Calculated properties

Formula & Symmetry & System & Method & Result & observed \\
\hline
rh-indium(III) oxide & - & (10-11)-oriented surface, 9.2 Å film & PBE0@PBE & electron affinity χ 5.45 eV & In2O3 (Ia-3): electron affinity 4.45 eV \\
K2CdSiSe4 & No. 82 & - & DFT-PBE & cell length a 7.540 Å; cell length c 8.773 Å; calculated density 3.559 g/cm3; mean nearest-neighbour (NN) spacing 2.624 Å; shortest interatomic distance 2.304 Å & - \\
WPtS3Te & P3m1 & - & r2SCAN+rVV10 & density of electronic states g(E) within roughly 0.4 eV on either side of the Fermi level 0.410 states/eV per atom & - \\
InGaAl2Sb4 & No. 8 & (010)-oriented surface, 8.8 Å film & DFT-r2SCAN & calculated electronic band gap 0.99 eV & - \\
L10 AuCu & No. 123 & Ag replacing Cu, 25% Ag & DFT-PBEsol & density of electronic states g(E) within roughly 0.4 eV on either side of the Fermi level 0.281 states/eV per atom & - \\
Ge2Si & No. 119 & - & DFT-PBE & calculated electronic band gap 0.50 eV & - \\
B27-titanium monoboride & - & (010)-oriented surface, 4.6 Å film & DFT-PBE & density of electronic states g(E) within roughly 0.2 eV on either side of the Fermi level 0.884 states/eV per atom & - \\
AuAlSn2 & P-3m1 & (11-20) surface, 9.0 Å film & DFT-PBE & density of electronic states g(E) within roughly 0.2 eV on either side of the Fermi level 0.358 states/eV per atom & - \\